[GW (G0W0@PBEsol)] MgAl (Pm-3m): theoretical electronic band gap = 0.00 eV [experiment: MgAl (phase not stated): band gap = 0 eV (metallic, no gap)]
[DD-PBE0] CaNaSCl (No. 160): theoretical electronic band gap = 5.38 eV
[DFT-r2SCAN] KCuCl₂ (No. 122), (001) plane strained biaxially by +1.5%, remaining dimensions unchanged: theoretical electronic band gap = 1.70 eV
[HISS] Cd₂PbSTe₂ (No. 156): theoretical electronic band gap = 1.31 eV
[DFT-HSE06] ordered Si₀.₆₂₅Ge₀.₃₇₅ (No. 8): theoretical electronic band gap = 0.91 eV
[RS-DDH] Zn₂PBr (No. 122): theoretical electronic band gap = 3.00 eV
[DFT-HSE06] Ti3NiRh2 (P4/mmm): theoretical electronic band gap = 0.00 eV
[HSE12] wurtzite InSb: theoretical electronic band gap = 0.63 eV [experiment: InSb (cubic, F-43m): band gap = 0.18 eV (300 K)]
[HISS] V₂MoFe (No. 225): theoretical electronic band gap = 0.00 eV
[rSCAN] Ti2Pt2GeC (R3m): theoretical electronic band gap = 0.83 eV
[B1WC] M-type LuTaO₄ (No. 15): theoretical electronic band gap = 5.54 eV
[DD-r²SCANH] Rb₂NaAsBr₂Cl₄ (No. 139): theoretical electronic band gap = 4.84 eV
[LAK] Cu3Au-type CrPt₃, biaxially strained by +0.75% in the (001) plane: theoretical electronic band gap = 0.00 eV
[HSE12s] ordered Mg₀.₅Hg₀.₅F₂ (No. 123): theoretical electronic band gap = 4.60 eV
[DFT-HSE06] SrLaAg₂Sb₂ (No. 164): theoretical electronic band gap = 0.00 eV
[DFT-HSE06] Pb₄MgS₅ (No. 166): theoretical electronic band gap = 0.78 eV
[PBEsol+SOC] Fr₂AgAsCl₆ (No. 225): theoretical electronic band gap = 1.05 eV
[DFT-PBEsol] ordered Ta₀.₅Nb₀.₅N (No. 51): theoretical electronic band gap = 0.00 eV
[HSE12s] Y2ScRh3Ni3In3 (Imm2), +1% biaxial strain in the (010) plane, other dimensions held: theoretical electronic band gap = 0.00 eV
[r²SCAN+D3(BJ)] HfIr₂Ga (No. 139), (001) plane strained biaxially by -2.4%, remaining dimensions unchanged: theoretical electronic band gap = 0.00 eV
[TASK] ordered Cd₀.₅Zn₀.₅Te (No. 25): theoretical electronic band gap = 2.12 eV
[DFT-HSE06] In3BiO7 (Cmcm): theoretical electronic band gap = 1.21 eV
[DFT-PBEsol] TiSiC₂ (No. 115), at 6 GPa: theoretical electronic band gap = 0.35 eV
[DFT (LDA)] Ga₂AlNP₂ (No. 119), [001] axis strained uniaxially by +3%: theoretical electronic band gap = 0.39 eV